First-principles data

compound, space group, case, observed, functional, remark, result
Cu2GeSTe2, Imm2, -, -, PET-OMat-S (machine-learned potential), -, lowest zone-center optical phonon frequency (negative if imaginary) 51.14 1/cm
NaCu3S2, P-3m1, -, -, PBEsol, -, electron band mass 0.27 m₀
Rb2LaYO4, P2/m, -, -, HSE06, -, ΔHf -2.70 eV per atom
Sr2ZnO3, Imm2, -, -, PBEsol, -, volume 14.8 Å^3/atom
silver chloride, P6_3/mmc, -, AgCl (Fm-3m): band gap = 3.2 eV (indirect), HSE06, -, calculated band gap 2.35 eV
Sn4AsI5, C2/m, -, -, r2SCAN, -, volume 38.0 Å^3/atom
LaInSi2, P-3m1, -1.5% biaxial strain in the (11-20) plane, -, PBEsol, without LO-TO splitting, highest-frequency Γ mode without LO–TO splitting 321 1/cm
TaCu2Al3, P4/mmm, -, -, r2SCAN, -, volume 14.1 Å^3/atom
NaAgCd4Ga2Se8, Pm, -, -, MACE-MPA-0+D3(BJ) (machine-learned potential), -, aggregate shear-wave velocity VS 1.473 km s⁻¹; elastic-constant Debye temperature TD 164.4 K
NbS2F2, P-1, 1 GPa, -, SevenNet-l3i5+D3(BJ) (machine-learned potential), without LO-TO splitting, highest-frequency Γ mode without LO–TO splitting 515 1/cm
NbCo2Cu, Fm-3m, -, -, HSE03, "doubtful: a missing or small moment may come from starting with too little spin, or none", lowest zone-center optical phonon frequency (negative if imaginary) 210.2 1/cm
SrLiBi, P-6m2, -, -, HSE06, -, unit-cell parameter a 4.768 Å; lattice constant c 4.615 Å; ρ 5.547 g/cc; mean distance to the closest neighbouring atom 3.033 Å
TiSi2C3, P3m1, -, -, PBEsol, doubtful, electron band mass 0.82 m₀
BaSrPCl, R3m, -, -, HSE06, -, calculated band gap 2.15 eV
HfTi2PtAu2Al3, Amm2, -, -, optB88-vdW, -, calculated band gap 0.00 eV
ZnHgSe2, Cm, "uniaxial strain ∥ [001]: +2%, transverse dimensions constant", -, MACE-MPA-0 (machine-learned potential), without LO-TO splitting, highest-frequency Γ mode without LO–TO splitting 183 1/cm
Mg2RhAl3, R-3m, -, -, PBEsol, -, density of states N(E) averaged over approximately EF ± 0.4 eV 0.346 states/eV per atom; VRH shear modulus G 63.30 GPa; VRH Young's modulus 156.2 GPa; C11 168.4 GPa; C12 53.91 GPa; C13 54.41 GPa
InB2AlN4, I-4, -, -, AFQMC, -, cohesive energy per atom 5.461 eV per atom
NiCuSb2, P-3m1, "(11-20) biaxial strain, ε = -1%", -, PBEsol, -, lowest zone-center optical phonon frequency (negative if imaginary) 116.5 1/cm
LaTiNO2, I2_12_12_1, -, -, HSE06, -, calculated smallest valence-to-conduction band gap at the same k-point 2.342 eV
TiCoSi, P4/nmm, at 15 GPa, -, PBEsol, -, lowest zone-center optical phonon frequency (negative if imaginary) 182.3 1/cm
RbNaCdF6, P312, -, -, LDA, doubtful: it relaxed to a cell whose proportions differ from the given one's by over 8%, incompressibility 30 GPa
B3As2Sb, Imm2, "(010) biaxial strain, ε = -1.2%", -, PET-OMat-S (machine-learned potential), -, isotropic average of the lattice thermal conductivity tensor at 300 K 250.7 W m⁻¹ K⁻¹; average κL at 300 K (isotopically pure) 295.7 W m⁻¹ K⁻¹
Pt3TeS5, Cm, uniaxial strain ε = -3% along [010], -, r2SCAN+D3(BJ), -, volume 20.0 Å^3/atom
BeCd2Zn3Te6, P3m1, -, -, r2SCAN, -, lowest zone-center optical phonon frequency (negative if imaginary) 21.91 1/cm
Na4BaAs2, R-3m, -, -, WC, -, volume 26.7 Å^3/atom
Sr2MgI6, C2/m, -, -, rVV10, -, hole eff. mass (directional harmonic avg.) 0.659 m₀; VRH shear modulus G 6.09 GPa; VRH Young's modulus 16.05 GPa; ν_VRH 0.319
LaYTa2O8, P2, "(001) biaxial strain, ε = +1.2%", -, HSE06+BSE, doubtful, EB of the lowest-lying direct exciton 1.004 eV; real part of the complex refractive index at 589 nm with excitonic effects 2.173
VMnAl2, F-43m, uniaxial strain ε = -1% along [110], -, PET-OMat-S (machine-learned potential), -, volume 13.0 Å^3/atom
NbIrSi, F-43m, keeping the NbIrGe lattice, -, r2SCAN, -, calculated band gap 0.75 eV
PtNiSi2, P4mm, -, -, r2SCAN, -, in-plane ρλ product 20.84 10⁻¹⁶ Ω m²; ρλ along the c-axis 13.89 10⁻¹⁶ Ω m²
ZnGeS2, P3m1, -, -, rev-vdW-DF2, -, ΔHf -0.58 eV per atom